First-principles data

At the HSE06 hybrid DFT level, an indium substitutional complexed with the iron interstitial (In_Si–Feᵢ) in diamond cubic silicon (charge 0, spin 3/2, about C2v symmetry, nucleus: Si with 4 Si at 2.34 to 2.41 Å and 1 Fe at 2.78 Å, 2.78 Å from the atom with the most spin, mean of 4 alike) (remark: the isotropic part lacks core polarization) shows a smallest-magnitude principal value of the ²⁹Si hyperfine tensor of -4.29 MHz, a ²⁹Si principal hyperfine coupling constant (intermediate in magnitude) of -5.32 MHz and a largest-magnitude principal value of the ²⁹Si hyperfine tensor of -6.03 MHz.

According to HSE06 hybrid DFT, a silicon vacancy defect (Vac_Si) in 4H-silicon carbide (P6₃mc) (4H polytype, charge -3, spin 1/2, on the quasi-cubic site of Si, about Cs symmetry, nucleus: Si with 4 C at 1.84 to 1.90 Å, 1.84 Å from the atom with the most spin) (remark: the isotropic part lacks core polarization) has a smallest-magnitude principal value of the ²⁹Si hyperfine tensor of 29.5 MHz, a ²⁹Si principal hyperfine coupling constant (intermediate in magnitude) of 31.0 MHz and a largest-magnitude principal value of the ²⁹Si hyperfine tensor of 33.2 MHz.